Simulation summary

When a surface O atom (bonded to 3 Hf, and to V of the adsorbate; 1.3 Å below the adsorbate-free surface's top heavy atom) beside the adsorbed product of the step O-H* + VOCl3 → O-VOCl2* + HCl on hydroxylated (-111) surface of monoclinic HfO2 with 2.3 terminal and 2.3 bridging OH groups per nm² (adsorption density 0.76 nm⁻²) is calculated with r²SCAN+rVV10 (remark: the product may have lower forms), the shortest bond length O-Hf is 2.19 Å, the longest bond length O-Hf is 2.30 Å and the bond length O-V (to the adsorbate) is 1.99 Å.